{"formula": "amorphous ternary oxide containing indium and zinc in a mole ratio of 2 to 1", "case": "O atom (bonded to 4 In; 2.99 Å from the defect) at an O vacancy holding one H (charge +1; as H on metal; the missing O was bonded to 4 In and 1 Zn; nearest metals Zn at 2.1 Å, In at 2.3 Å, In at 2.3 Å, In at 2.5 Å and In at 2.7 Å)", "xc": "r2SCAN", "remark": "such values missed their lab check; a learned potential made the glass", "¹⁷O quadrupolar coupling constant C_Q [MHz]": 2.50, "electric-field-gradient (EFG) asymmetry η": 0.35}
{"formula": "amorphous ternary oxide containing indium and zinc in a mole ratio of 1 to 5", "case": "O atom (bonded to 1 In and 3 Zn; to 2 In and 2 Zn without the defect; 2.79 Å from the defect) at an O vacancy with one H 4.0 Å away (charge -1; as H on metal; the missing O was bonded to 4 Zn; the metals nearest to the vacant site are In at 1.9 Å, Zn at 2.0 Å, Zn at 2.0 Å, Zn at 2.0 Å and In at 3.2 Å)", "xc": "HSE06 on r²SCAN geometries", "remark": "such values missed their lab check; a learned potential made the glass; it may ionize in a larger cell; metals trap two of the electrons, and in HSE06 such forms are almost never as stable as charge +1", "¹⁷O quadrupolar coupling constant C_Q [MHz]": -2.88}
{"formula": "amorphous indium gallium zinc oxide with an atomic ratio of In:Ga:Zn = 2:1:3", "case": "O atom (bonded to 1 In and 3 Zn at 1.96 to 2.30 Å), defect-free, quenched sample 4", "xc": "r²SCAN with semicore states", "remark": "such values missed their lab check; a learned potential made the glass", "¹⁷O quadrupolar coupling constant C_Q [MHz]": 3.07}
{"formula": "amorphous ternary oxide containing gallium and zinc in a mole ratio of 1 to 2", "case": "O atom (bonded to 3 Ga; 3.24 Å from the defect) at interstitial H (charge -1; as a hydroxyl; nearest metals Ga at 2.3 Å, Ga at 2.5 Å, Ga at 2.5 Å, Zn at 3.0 Å and Zn at 3.5 Å)", "xc": "r2SCAN", "remark": "such values missed their lab check; a learned potential made the glass; metals trap two of the electrons, and in HSE06 such forms are almost never as stable as charge +1", "¹⁷O quadrupolar coupling constant C_Q [MHz]": 6.07, "electric-field-gradient (EFG) asymmetry η": 0.47}
{"formula": "amorphous indium gallium zinc oxide with an atomic ratio of In:Ga:Zn = 1:4:1", "case": "O atom (bonded to 2 In, 1 Ga and 1 Zn; to 2 In and 1 Ga without the defect; 3.30 Å from the defect) at an O vacancy holding two H (charge +2; as one H on metal and a hydroxyl; the missing O was bonded to 2 Ga and 1 Zn; nearest metals Ga at 1.9 Å, Ga at 2.2 Å, Zn at 2.6 Å, Ga at 3.0 Å and Ga at 3.6 Å)", "xc": "LAK on r²SCAN geometries", "remark": "such values missed their lab check; a learned potential made the glass", "¹⁷O quadrupolar coupling constant C_Q [MHz]": 1.82}
{"formula": "amorphous Ga2O3", "case": "O atom (bonded to 3 Ga at 1.83 to 2.00 Å) (the higher in coupling of 2 such), defect-free, quenched sample 7", "xc": "r²SCAN with semicore states", "remark": "such values missed their lab check; a learned potential made the glass", "¹⁷O quadrupolar coupling constant C_Q [MHz]": 5.03}
{"formula": "amorphous indium gallium zinc oxide with an atomic ratio of In:Ga:Zn = 3:1:1", "case": "O atom (neighbours Ga at 1.85 Å (which has 4 O), In at 2.11 Å (6 O), In at 2.19 Å (4 O); 2.78 Å from the defect) at interstitial H (charge -1; as H on metal; nearest metals In at 1.8 Å, In at 1.9 Å, In at 3.1 Å, In at 3.3 Å and Ga at 3.4 Å)", "xc": "LAK on r²SCAN geometries", "remark": "such values missed their lab check; a learned potential made the glass; usually not the lowest form at this charge", "¹⁷O quadrupolar coupling constant C_Q [MHz]": -4.19, "electric-field-gradient (EFG) asymmetry η": 0.83}
{"formula": "amorphous ternary oxide containing indium and gallium in a mole ratio of 1 to 5", "case": "O atom (bonded to 1 In and 2 Ga; 2.80 Å from the defect) at an O vacancy with two H 4.0 and 5.8 Å away (charge +2; as one H on metal and a hydroxyl; the missing O was bonded to 3 Ga; the metals nearest to the vacant site are Ga at 2.1 Å, Ga at 2.2 Å, Ga at 2.6 Å, Ga at 2.8 Å and Ga at 3.0 Å)", "xc": "HSE06 on r²SCAN geometries", "remark": "such values missed their lab check; a learned potential made the glass; includes a lasting rearrangement of the glass", "¹⁷O quadrupolar coupling constant C_Q [MHz]": 6.18}
{"formula": "amorphous In2O3", "case": "O atom (bonded to 4 In; 3.85 Å from the defect) at interstitial H (charge +1; as a hydroxyl; nearest metals In at 2.5 Å, In at 2.6 Å, In at 2.7 Å, In at 2.8 Å and In at 3.0 Å)", "xc": "HSE06 on r²SCAN geometries", "remark": "such values missed their lab check; a learned potential made the glass; the sign means little, as η is near 1", "¹⁷O quadrupolar coupling constant C_Q [MHz]": -1.64}
{"formula": "amorphous In-Ga oxide (In:Ga = 2:1)", "case": "O atom (bonded to 3 In and 1 Ga; 3.76 Å from the defect) at an O vacancy holding one H (charge -1; as H on metal; the missing O was bonded to 2 In and 1 Ga; nearest metals Ga at 1.9 Å, In at 2.1 Å, In at 2.3 Å, In at 3.2 Å and Ga at 3.3 Å)", "xc": "LAK on r²SCAN geometries", "remark": "such values missed their lab check; a learned potential made the glass; metals trap two of the electrons, and in HSE06 such forms are almost never as stable as charge +1", "¹⁷O quadrupolar coupling constant C_Q [MHz]": -1.27}
{"formula": "amorphous indium gallium zinc oxide with an atomic ratio of In:Ga:Zn = 1:3:6", "case": "O atom (bonded to 1 Ga and 2 Zn; 3.05 Å from the defect) at interstitial H (charge +1; as a hydroxyl; nearest metals Zn at 2.4 Å, Zn at 2.4 Å, Zn at 2.5 Å, Ga at 2.6 Å and Zn at 2.6 Å)", "xc": "HSE06 on r²SCAN geometries", "remark": "such values missed their lab check; a learned potential made the glass", "¹⁷O quadrupolar coupling constant C_Q [MHz]": 5.68}
{"formula": "amorphous ternary oxide containing indium and gallium in a mole ratio of 1 to 2", "case": "O atom (bonded to 3 Ga; to 1 In and 3 Ga without the defect; 3.42 Å from the defect) at an O vacancy (charge +2; the missing O was bonded to 3 In and 1 Ga; nearest metals Ga at 2.3 Å, In at 2.3 Å, In at 2.4 Å, In at 2.7 Å and Ga at 2.9 Å)", "xc": "r2SCAN", "remark": "such values missed their lab check; a learned potential made the glass", "¹⁷O quadrupolar coupling constant C_Q [MHz]": 4.07, "electric-field-gradient (EFG) asymmetry η": 0.38}